DFT (PBEsol) predicts that the band of the symmetric N-C stretch of CH3 bonded to N (one mode per cell) at the reacting site after the step O-H* + SiMe3(NMe2) → O-SiMe2(NMe2)* + CH4 on amorphous SiO2 with a surface OH density of 4.1 nm⁻² (cell area 1.5 nm²) (remark: not checked against measurements; one small patch, and a learned potential made the glass; the product may have lower forms; rough, from few k-points) has an IIR per cell (in-plane, x + y) of 340 km/mol.
r2SCAN molecular dynamics gives the recoil ejection of O from the surface of fluorinated anatase TiO2(001), with 4.7 terminal F per nm² (O recoil perpendicular to and away from the surface, site 1.90 Å below the outermost atom, 3 O–Ti surface bonds, cell area 1.28 nm², 0 K) (remark: not checked against measurements) an estimated outward kinetic energy of the ejected O atom after a recoil of 13.44 eV of 0.24 eV and an estimated outward kinetic energy of the ejected O atom after a recoil of 15.46 eV of 3.40 eV.